DFT results

Compound  Space group  Theory  Result
C12H16N2O2S  P-1  r2SCAN+rVV10  electrons per atom (filled shells, C 2p) 2.9; band centre from the valence band top (filled shells, C 2p) -4.33 eV; electrons per atom (filled shells, H 1s) 0.7; band centre from the valence band top (filled shells, H 1s) -5.11 eV; electrons per atom (filled shells, O 2p) 4.8; band centre from the valence band top (filled shells, O 2p) -3.58 eV
Fr3Ca2I7  I4/mmm  r2SCAN+rVV10  electrons per atom (filled shells, I 5p) 5.7; band centre from the valence band top (filled shells, I 5p) -1.04 eV